Simulation summary

crystal, space group, case, functional, remark, result
electron-attachment-induced cleavage of vapor-phase BClI into neutral BI and the atomic chlorine anion, -, -, r2SCAN-D4//ωB97X-D3(BJ), not checked against measurements, thermochemical reaction threshold ΔE(0 K) 0.53 eV
COH(ads) → CO(ads) + H(ads) on Si-terminated IrSi(011) (axes b < a < c), -, -, rev-vdW-DF2, -, "O–H distance in the transition state, breaking bond 1.24 Å; rigid-slab imaginary frequency at the first-order saddle point, given as a positive number 1231 cm-1; net QTAIM charge on the adsorbate in the transition state -0.62 e; ZPE correction to the forward barrier -0.18 eV"
C, Fd-3m, "In on C's site at the coherent twin boundary on (111), q = 0, including its carrier, as in heavily doped material", DFT (r2SCAN), not checked against measurements, segregation energy at the site closest to the fault plane (negative = bound) -0.507 eV
a-SiO2 with an OH site density of 4.1 sites/nm², -, "reaction [C2H3O2]* + Ti(NMe2)4 → NMe2* + [C2H3O2]Ti(NMe2)3 (Ti(NMe2)4 = tetrakis(dimethylamido)titanium) at a full inhibitor layer of acetic acid (bound by AcOH + OH* → C2H3O2* + H2O; 3.4 per nm²), 1.45 nm² surface unit cell, gas-phase pressure of 10 Pa", transition-state theory on rev-vdW-DF2//r2SCAN+rVV10, "not checked against measurements; from a constrained structure, not a true saddle; one patch of a glass that a learned potential made; the separated products may be too high; the slab has a lower form; with estimated vibrations", "common logarithm of the net per-site reaction rate in s⁻¹ at 150 °C, competition from other reactions ignored -9.8; common logarithm of the net per-site reaction rate in s⁻¹ at 250 °C, competition from other reactions ignored -9.2; common logarithm of the net per-site reaction rate in s⁻¹ at 350 °C, competition from other reactions ignored -8.7"
hydroxylated m-ZrO2(-111) with 4.5 bridging OH/nm², -, "ethanol adsorbed, supercell area of 1.33 nm²", transition-state theory on ωB97M-V//r2SCAN+rVV10, not checked against measurements; includes a rearrangement of the surface, Arrhenius E_a for molecular desorption at 250 °C 1.28 eV; log10 of the rate constant for non-dissociative desorption in s⁻¹ at 150 °C 1.9; log10 of the rate constant for non-dissociative desorption in s⁻¹ at 250 °C 4.8; log10 of the rate constant for non-dissociative desorption in s⁻¹ at 350 °C 6.8; log10 of the rate constant for non-dissociative desorption in s⁻¹ at 450 °C 8.2
the gas-phase dissociative ionization e⁻ + Ir(acac)(cod) → Ir(acac)⁺ + cod + 2 e⁻, -, "acac: acetylacetonato, cod: 1,5-cyclooctadiene", B2GP-PLYP-D3(BJ)//ωB97X-D3(BJ), not checked against measurements, thermochemical reaction threshold ΔE(0 K) 12.42 eV
glassy InGaZnO4, -, "O atom (bonded to 1 In and 3 Zn; 2.71 Å from the defect) at an O vacancy holding one H (charge +1; as H on metal; the missing O was bonded to 2 Ga and 1 Zn; nearest metals Zn at 2.2 Å, Ga at 2.2 Å, Ga at 2.4 Å, Zn at 2.8 Å and Ga at 3.2 Å)", DFT (r2SCAN), such values missed their lab check; a learned potential made the glass, C_Q(¹⁷O) -2.86 MHz; quadrupolar asymmetry parameter η_Q 0.62
"Al(CH3)3(ads) on (Al,Sc)-terminated Al3Sc(111) with Cl preadsorbed at 8.6 nm⁻²", -, A = 1.16 nm², rev-vdW-DF2, this method missed its lab check on clean surfaces, adsorbate binding energy (negative = attractive) -0.54 eV